Simulation summary

[OFR2] tetragonal Zn2Ru2CaB (P4/mmm, tetragonal): electronic DOS in a window of about ±0.2 eV centered on the Fermi energy = 0.672 states/eV per atom
[evGW0@r2SCAN] tetragonal AlHg2AgTe4 (I-42m, tetragonal), under an applied pressure of 6 GPa: computed E_gap = 1.34 eV